DFT results

compound & system & theory & remark & result \\
\hline
α-cristobalite SiO$_2$(101) at a hydroxyl coverage of 4.9 nm⁻² (one OH per silanol Si) & reaction Ge-O-H* + SiCl4 → Ge-O-SiCl3* + HCl (next cycle's ligand exchange; following O-H* + GeCl4 → O-GeCl3* + HCl and then O-GeCl3* + H2O → O-GeCl2(OH)* + HCl and then O-GeCl2(OH)* + H2O → O-GeCl(OH)2* + HCl and then O-GeCl(OH)2* + H2O → O-Ge(OH)3* + HCl; the grafted Ge is bonded to one O of the surface), A$_{cell}$ = 1.63 nm² & RPBE//r2SCAN+rVV10 & r2SCAN+rVV10 missed its lab check on barriers; a lower path may exist & barrier height ΔE‡ referenced to the adsorbed reactant state 1.04 eV; transition-state energy relative to the separated reactants 1.29 eV; activation barrier for the reverse reaction, starting from the adsorbed products 1.19 eV; overall energy barrier including desorption (largest rise from any state to a subsequent one) 1.29 eV \\
β-Si$_3$N$_4$(0001) with NH$_2$ at 6.0 × 10¹⁴ cm⁻² and NH at 6.0 × 10¹⁴ cm⁻² & reaction N-H* + GeMe4 → N-GeMe3* + CH4 (first ligand exchange), A$_{cell}$ = 1.50 nm² & HSE06-D3(BJ)//r2SCAN+rVV10 with a ωB97M-V cluster correction & r2SCAN+rVV10 missed its lab check on barriers & barrier height ΔE‡ referenced to the adsorbed reactant state 2.58 eV; transition-state energy relative to the separated reactants 2.10 eV; activation barrier for the reverse reaction, starting from the adsorbed products 2.95 eV; overall energy barrier including desorption (largest rise from any state to a subsequent one) 2.58 eV \\
F-Ge(110) surface with each top Ge atom singly terminated & etch step (*Ge)GeF3 + H2O(g) → *GeH + GeF3(OH)(g) (H2O breaking the last Ge-Ge back bond; once the site has reacted with 2 F2), A$_{cell}$ = 1.36 nm² & HSE06-D3(BJ)//r2SCAN+rVV10 & r2SCAN+rVV10 missed its lab check on barriers; a higher saddle may lie on the way; the saddle covers only a later part of the step & ΔE‡ relative to the adsorbed reactants 1.00 eV; transition-state energy relative to the separated reactants 0.39 eV; overall energy barrier (largest increase from any state to a subsequent one, including desorption) 1.00 eV \\
bare Si(111)-(2×2) with adatoms and rest atoms & etch step CF3I(g) → CF3 (on 1 Si) + I (on 1 Si) (CF3I breaking its C-I bond), 1.54 nm² slab cell & RPBE//r2SCAN+rVV10 & not checked against measurements & intrinsic barrier from the adsorbed state 0.44 eV; transition-state energy relative to the separated reactants 0.26 eV; transition-state energy relative to the final state, E$_{TS}$ − E$_{FS}$ 2.66 eV \\
(2×1)-reconstructed Si$_{0.5}$Ge$_{0.5}$(100) surface with each dimer atom terminated by one chlorine atom & etch step (*Ge)(*Si)GeCl2 + H(g) → (*Ge)GeHCl2 + *Si• (H• breaking the Ge-Si back bond, from the Ge side; once the site has reacted with 1 Cl2), at a site with one Ge that starts bonded to Cl at 2.18, Cl at 2.27, Si at 2.44 and Ge at 2.52 Å, whose 2.44 Å bond breaks, 1.22 nm² cell & HSE06-D3(BJ)//r2SCAN+rVV10 & this method missed its lab check on barriers; a lower path may exist; for an etchant aimed at that atom, though a free one may go elsewhere; includes the strain of a crowded layer; one random arrangement of the alloy; semilocal DFT tends to lower or remove radicals' barriers & ΔE‡ relative to the adsorbed reactants 0.12 eV; transition-state energy relative to the separated reactants 0.11 eV; back-reaction barrier 1.50 eV; overall barrier height (largest energy of any state relative to any preceding state) 0.12 eV \\